cubic Na₂O₄W was studied in r2SCAN, where its elastic tensor component C11 equals 113 GPa, its elastic tensor component C12 equals 34.0 GPa and its elastic tensor component C44 equals 30.7 GPa. Within r2SCAN, AsClHg₂P₂ (C2/c) is found to have an average volume per atom of 23.5 Å³/atom. Within r²SCAN+rVV10, KAgSiAs2 (Cmme) is found to have an EFG V_zz (K) of 0.054 ×10²¹ V/m², an EFG asymmetry parameter η at the K site of 0.12, a K quadrupolar coupling magnitude of 0.079 MHz, a K NQR frequency ν_NQR (highest line) of 0.040 MHz, an EFG V_zz (Ag) of -21.1 ×10²¹ V/m² and an EFG asymmetry parameter η at the Ag site of 0.34. Within r²SCAN+rVV10, indium protactinium selenide (InPa₂Se₆) (C2/m) is found to have an average atomic basin volume of indium from Bader analysis of 17.1 Å³, an average atomic basin volume of protactinium from Bader analysis of 20.0 Å³ and an average atomic basin volume of selenium from Bader analysis of 28.2 Å³. Within r²SCAN+rVV10, rubidium lead neptunium selenide (Rb₂PbNp₂Se₆) (C2/m) is found to have an average atomic basin volume of rubidium from Bader analysis of 29.5 Å³, an average atomic basin volume of lead from Bader analysis of 26.3 Å³, an average atomic basin volume of neptunium from Bader analysis of 20.5 Å³ and an average atomic basin volume of selenium from Bader analysis of 38.4 Å³. Within r2SCAN, Mg5PdIn6 (Immm) is found to have a 4d orbital population per Pd atom (occupied states) of 9.5, a centre of gravity of the occupied Pd 4d states with respect to the Fermi energy of -2.93 eV, a 5s orbital population per In atom (occupied states) of 1.4, a centre of gravity of the occupied In 5s states with respect to the Fermi energy of -5.55 eV, a 5p orbital population per In atom (occupied states) of 2.7 and a centre of gravity of the occupied In 5p states with respect to the Fermi energy of -3.18 eV. ordered NiSe₀.₅S₁.₅ (P-3m1) was studied in r²SCAN+rVV10, where its elastic tensor component C11 equals 202 GPa, its elastic tensor component C12 equals 66.6 GPa, its elastic tensor component C13 equals 34.3 GPa, its elastic tensor component C33 equals 42.4 GPa, its elastic tensor component C44 equals 16.8 GPa and its elastic tensor component C14 equals 13.4 GPa. beryllium sulfide (BeS) (R3m) was studied in r2SCAN, where its average electron effective mass equals 0.60 m_0. Within r²SCAN+rVV10 shifted to the HSE06 gap, thallium copper tin bromide (TlCu₂SnBr₈) (P-1) is found to have a computed onset–gap separation (E_onset − E_gap) of 0.01 eV, a photon energy at which the direct absorption coefficient reaches 10 μm⁻¹ of 1.01 eV, an α at 589 nm (direct transitions only) of 3.7 per μm and a limiting efficiency of a 0.5-micrometre-thick solar cell based on the direct absorption spectrum of 29.3 %. Within r2SCAN, K2SrNp2O7 (I4/mmm) is found to have a valence-band separation E_v1 − E_v2 within the VBM spin channel of 0.83 eV. Ra2CuMn(P2O7)2 (P1) was studied in r²SCAN+U, where its magnetic moment per atom equals 0.00 μ_B/atom. B₂Li₂Na₂O₅ (Cmcm) was studied in r²SCAN shifted to the HSE06 gap, where its photon energy at which the direct absorption coefficient reaches 1 μm⁻¹ equals 6.89 eV, its computed onset–gap separation (E_onset − E_gap) equals 0.63 eV, its photon energy at which the direct absorption coefficient reaches 10 μm⁻¹ equals 8.08 eV, its α at 589 nm (direct transitions only) equals 0.00 per μm and its limiting efficiency of a 0.5-micrometre-thick solar cell based on the direct absorption spectrum equals 0.0 %. yttrium aluminum silicide (Y₃Al₂Si₂) (Immm) was studied in r2SCAN, where its EFG V_zz (Al) equals 0.77 ×10²¹ V/m², its EFG asymmetry parameter η at the Al site equals 0.51, its Al quadrupolar coupling magnitude equals 2.75 MHz, its Al NQR frequency ν_NQR (highest line) equals 0.787 MHz, its EFG V_zz (Si) equals 1.36 ×10²¹ V/m² and its EFG asymmetry parameter η at the Si site equals 0.40. the Ba-Sr-Ca-Ag compound Ba₂SrCaAg (P4/mmm) was studied in r2SCAN, where its ε_2^inter(3 eV) equals 2.9 and its ε_2^inter(5 eV) equals 1.8. Within r2SCAN, the Mg-Pd-Ga compound Mg₃PdGa (Pmmn) is found to have a shortest Pd–Ga distance of 2.50 Å and a shortest Mg–Pd distance of 2.63 Å. Within r2SCAN, the Ti-Mn compound Ti₇Mn₂ (C2/m) is found to have a computed electronic band gap of 0.00 eV. LaIrGeSi (Cmcm) was studied in r2SCAN, where its ε_2^inter(0.5 eV) equals 49, its ε_2^inter(0.75 eV) equals 33, its ε_2^inter(1 eV) equals 22, its ε_2^inter(1.25 eV) equals 16, its ε_2^inter(1.5 eV) equals 14 and its ε_2^inter(2 eV) equals 15. CdOPrSb (P4/nmm) was studied in HSE06 (remark: 4f levels left out), where its computed smallest valence-to-conduction band separation at the same k-point equals 1.69 eV, its computed E_gap with SO coupling equals 0.97 eV and its computed SOC-corrected minimum direct gap equals 1.48 eV. the Li-Al-Sn compound Li₉Al₄Sn₅ (P-3m1) was studied in r2SCAN, where its N(E_F) equals 0.20 per eV per atom. Within r2SCAN, magnesium gold germanide (MgAu₆Ge) (P4/mmm) is found to have a Drude plasma energy ħΩ_p of 5.67 eV, an RMS Fermi velocity of 7.99 ×10⁵ m/s, a ρ_0λ product of 12.9 ×10⁻¹⁶ Ω m², a minimum unscreened plasma frequency of 5.57 eV, a maximum plasma frequency of 5.71 eV and a resistivity scaling figure of merit ρλ for the best axis of 12.8 ×10⁻¹⁶ Ω m². MgRuSb (Pnma) was studied in r2SCAN, where its maximum ρλ over the transport axes equals 37.6 ×10⁻¹⁶ Ω m². Within r²SCAN+rVV10, NaLiAg2I4 (I-4) is found to have a formation energy of -0.79 eV per atom. barium zinc molybdenum fluoride (BaZnMoF₇) (P2₁/c) was studied in HSE06, where its computed electronic band gap equals 4.53 eV. Ba₃Br₂O₂ (C2/m) was studied in HSE06, where its computed electronic band gap equals 3.78 eV. Within r²SCAN+U, calcium vanadium oxide (CaV₃O₈) (C2/m) is found to have an effective mass of holes at 17° to the c-axis of 4.5 m_0, a hole effective mass along [010] of 20 m_0 and a hole effective mass m_h* at 17° from the (100) normal of 23 m_0. B₃Ca₄KO₉ (Ama2) was studied in HSE06, where its computed electronic band gap equals 6.49 eV. Within r2SCAN, CFY₂ (P2/m) is found to have a magnetic moment per atom of 0.00 μ_B/atom. Within r2SCAN, barium gold silicide (Ba₂Au₆Si₃) (P-62m) is found to have a small-sphere absorption in water over the 400–700 nm range of 21 μm²/μm³ and a small-sphere absorption in water over the 700–1350 nm range of 6.3 μm²/μm³. Within r2SCAN, calcium gold silicide (Ca₄Au₃Si) (Pmm2) is found to have a N(E_F) of 0.53 per eV per atom. LaMnOSe2 (C2/m) was studied in r2SCAN, where its average La Bader charge equals 2.01 e, its average Mn Bader charge equals 1.29 e, its average O Bader charge equals -1.32 e and its average Se Bader charge equals -0.99 e. SrY3Fe (Pm-3m) was studied in r2SCAN, where its net magnetization equals 0.009 T and its spin polarization of the density of states at the Fermi level equals 32 %. Within r²SCAN shifted to the HSE06 gap, AlKO₈Se₂ (P-3) is found to have a long-wavelength limit of the optical refractive index n_∞ of 1.65, a high-frequency dielectric constant of 2.73, an index of refraction n for 589 nm light of 1.67, a double refraction at long wavelengths of 0.010, an optical birefringence at 589 nm of 0.011 and an Abbe number V_d of 56.